First-principles data

At the DFT-r2SCAN level, Hf₆C₄P (#63) shows an ε_2^inter(0.5 eV) of 45, an ε_2^inter(0.75 eV) of 35, an ε_2^inter(1 eV) of 28, an ε_2^inter(1.25 eV) of 22, an ε_2^inter(1.5 eV) of 18 and an ε_2^inter(2 eV) of 14. According to DFT-r2SCAN, YRh₂Al (#225) has an ε_2^inter(0.5 eV) of 75, an ε_2^inter(0.75 eV) of 65, an ε_2^inter(1 eV) of 50, an ε_2^inter(1.25 eV) of 37, an ε_2^inter(1.5 eV) of 26 and an ε_2^inter(2 eV) of 7.2. According to DFT-r2SCAN, Ca₂Ir₃ZnSi₄ (#115) has an ε_2^inter(0.5 eV) of 70, an ε_2^inter(0.75 eV) of 63, an ε_2^inter(1 eV) of 42, an ε_2^inter(1.25 eV) of 36, an ε_2^inter(1.5 eV) of 26 and an ε_2^inter(2 eV) of 12. According to DFT-r2SCAN, Sr₃Pt₂Ga₄ (#12) has an ε_2^inter(3 eV) of 5.1 and an ε_2^inter(5 eV) of 3.9. According to r2SCAN+rVV10, Y₂AlSb (#38) has an ε_2^inter(0.5 eV) of 14, an ε_2^inter(0.75 eV) of 32, an ε_2^inter(1 eV) of 20, an ε_2^inter(1.25 eV) of 12, an ε_2^inter(1.5 eV) of 10 and an ε_2^inter(2 eV) of 11. According to DFT-r2SCAN, YHfPd₂ (#166) has an ε_2^inter(0.5 eV) of 62, an ε_2^inter(0.75 eV) of 47, an ε_2^inter(1 eV) of 25, an ε_2^inter(1.25 eV) of 20, an ε_2^inter(1.5 eV) of 20 and an ε_2^inter(2 eV) of 12. At the DFT-r2SCAN level, L21 Cu₂TiIn shows an ε_2^inter(3 eV) of 12 and an ε_2^inter(5 eV) of 11. According to DFT-r2SCAN, Sr₂PdPt₃Sb₄ (#115) has an ε_2^inter(0.5 eV) of 64, an ε_2^inter(0.75 eV) of 36, an ε_2^inter(1 eV) of 26, an ε_2^inter(1.25 eV) of 23, an ε_2^inter(1.5 eV) of 18 and an ε_2^inter(2 eV) of 8.5. At the DFT-r2SCAN level, BaRh₂In (#194) shows an ε_2^inter(0.5 eV) of 23, an ε_2^inter(0.75 eV) of 26, an ε_2^inter(1 eV) of 22, an ε_2^inter(1.25 eV) of 19, an ε_2^inter(1.5 eV) of 12 and an ε_2^inter(2 eV) of 13. At the DFT-r2SCAN level, BaMg₄AuZn₂ (#166) shows an ε_2^inter(0.5 eV) of 67, an ε_2^inter(0.75 eV) of 58, an ε_2^inter(1 eV) of 45, an ε_2^inter(1.25 eV) of 36, an ε_2^inter(1.5 eV) of 24 and an ε_2^inter(2 eV) of 24. According to DFT-r2SCAN, SrPt₂GaSi (#129) has an ε_2^inter(3 eV) of 6.6 and an ε_2^inter(5 eV) of 4.8. According to r2SCAN+U, Cu₃Co₄O₁₂ (#204) has an ε_2^inter(0.5 eV) of 12, an ε_2^inter(0.75 eV) of 9.2, an ε_2^inter(1 eV) of 4.3, an ε_2^inter(1.25 eV) of 3.6, an ε_2^inter(1.5 eV) of 2.8 and an ε_2^inter(2 eV) of 7.5. According to DFT-r2SCAN, Fe₂RhPt (#123) has an ε_2^inter(0.5 eV) of 18, an ε_2^inter(0.75 eV) of 33, an ε_2^inter(1 eV) of 41, an ε_2^inter(1.25 eV) of 43, an ε_2^inter(1.5 eV) of 50 and an ε_2^inter(2 eV) of 43. At the r2SCAN+rVV10 level, Y₅SnTe₄ (#87) shows an ε_2^inter(3 eV) of 6.2 and an ε_2^inter(5 eV) of 7.8. At the DFT-r2SCAN level, Sc₄Ir₂Ga (#166) shows an ε_2^inter(0.5 eV) of 41, an ε_2^inter(0.75 eV) of 39, an ε_2^inter(1 eV) of 28, an ε_2^inter(1.25 eV) of 26, an ε_2^inter(1.5 eV) of 21 and an ε_2^inter(2 eV) of 15. According to DFT-r2SCAN, SrCaAu₄Zn₂ (#166) has an ε_2^inter(3 eV) of 4.3 and an ε_2^inter(5 eV) of 5.0.